DFT results

C32H28Cl2CuN4O2 (P-1) by r2SCAN+rVV10 → energy above hull 204 meV/atom, cohesive energy 5.08 eV/atom, density 1.58 g/cm³
Ca3Cu8Pd (R3m) by DFT (r2SCAN) → width of hyperbolic range 0.00 eV, mean interband ε2 from 800 to 2500 nm 44
Cu6La6O17 (C2/m) by DFT (r2SCAN) → elastic constant (C44) 74.3 GPa, elastic constant (C55) 36.6 GPa, elastic constant (C66) 44.3 GPa, elastic constant (C15) 4.1 GPa, elastic constant (C25) 8.2 GPa, elastic constant (C35) 9.6 GPa
HoAl3C3 (P63/mmc) by r2SCAN shifted to the HSE06 gap → refractive index at long wavelengths 3.04, electronic permittivity 9.26, refractive index at 589 nm 3.69, birefringence at long wavelengths 0.128, birefringence at 589 nm 0.563, onset of direct absorption at 1 per μm 1.73 eV